H-transfer step from adsorbed BHF<sub>2</sub> to the Ru(0001) surface, BHF<sub>2</sub>* → BF<sub>2</sub>* + H* by r2SCAN+rVV10//rev-vdW-DF2 (remark: not checked against measurements) → reaction energy for separately adsorbed reactants and products -0.11 eV
a-SiO<sub>2</sub> with 4.1 Si-CH<sub>3</sub> groups/nm², etch step (*O)3Si(CH3) + HCl(g) → (*O)2SiCl(CH3) + *OH (HCl breaking the Si-O back bond), Si site with initial Si-O bond lengths of 1.61, 1.64 and 1.66 Å and Si-C of 1.84 Å, cleavage of the 1.66 Å bond, 1.45 nm² surface cell by HSE06-D3(BJ)//r2SCAN+rVV10 (remark: not checked against measurements; may include the release of crowding strain; one patch of a glass that a learned potential made; one site of one small amorphous model) → ΔE (separated reactants → product) -1.05 eV
H-transfer step from adsorbed Mo(OH)Cl<sub>4</sub> to the Mo(110) surface, Mo(OH)Cl<sub>4</sub>* → MoOCl<sub>4</sub>* + H* by r2SCAN+rVV10//rev-vdW-DF2 (remark: this method puts whole depositions too far uphill) → reaction energy for separately adsorbed reactants and products -1.10 eV